Computed values

At the LAK ΔSCF on r2SCAN geometries level, an In atom (with a share of the trapped electrons; neighbours O at 2.07, 2.15, 2.25 and 2.50 Å; nearest metal In at 2.86 Å; 2.55 Å from the defect) at interstitial H (charge -1; as a hydroxyl; nearest metals Zn at 2.5 Å, Zn at 2.5 Å, In at 2.6 Å, Ga at 2.7 Å and Ga at 2.9 Å) in amorphous InGaZnO4 with a low mass density of 5.53 g cm⁻³ (remark: not checked against measurements; a learned potential made the glass; metals trap two of the electrons, and in HSE06 such forms are almost never as stable as charge +1; without the cell's charged background, about 0.2 eV higher per unit of positive charge) shows a ΔE_B(In 3d) with respect to the pristine-film In average of -0.03 eV.